Simulation summary

- C54 TiGe2 [Fddd]: LDA electronic density of states near the Fermi level (within about 0.4 eV) 0.362 states/eV per atom